{"compound": "monoclinic KGaCr2O8", "space_group": "C2/m, No. 12", "system": "neutral O vacancy (site 1 of 3), supercell of 36 atoms", "method": "r2SCAN+rVV10", "net spin magnetic moment per cell [μB]": 2}
{"compound": "Cd4HgZnSe6", "space_group": "P3m1", "system": "Cu substituting for Cd (site 3 of 4), 1 in 16", "method": "DFT-PBEsol", "remark": "doubtful: the moment doesn't fit the electron count, so bands are partly filled on this k-mesh", "net spin magnetic moment per cell [μB]": 0.555, "max. atomic spin moment ms [μB]": 0.130}
{"compound": "rhombohedral Nb2Mn3Ge", "space_group": "R-3m, No. 166", "system": "neutral antisite Ge on the Nb sublattice, supercell of 24 atoms", "method": "DFT (LDA)", "remark": "doubtful", "net spin magnetic moment per cell [μB]": 11.43}
{"compound": "tetragonal SnGeSi2O8", "space_group": "P-4, No. 81", "system": "neutral Si vacancy, supercell of 48 atoms", "method": "TASK", "net spin magnetic moment per cell [μB]": 3.999, "max. atomic spin moment ms [μB]": 0.931}